DFT results

NiFe in Fmmm, neutral Ni vacancy (next to 7 Fe and 5 Ni), 32-atom cell by PBEsol => density of electronic states g(E) within roughly 0.4 eV on either side of the Fermi level 0.992 states/eV per atom, degree of spin polarisation around E$_F$ -33.22 %, total spin magnetic moment of the cell 50.02 μ_B, largest local magnetic moment (spin contribution) 2.693 μ_B
hexagonal As1 Br1 Cs1 Lu1 in P$\bar{6}$m2, hexagonal, neutral vacant bromine site, calculated in a cell of 32 atoms by PBEsol => average outward displacement of the defect's nearest neighbors 0.003 Å, displacement d$_{max}$ of the most displaced host atom 0.101 Å
BN, sheet by MS2 => ionization potential 5.89 eV
hexagonal niobium disilicide(0001), t$_{film}$ = 6.6 Å by PBE => density of electronic states g(E) within roughly 0.2 eV on either side of the Fermi level 0.935 states/eV per atom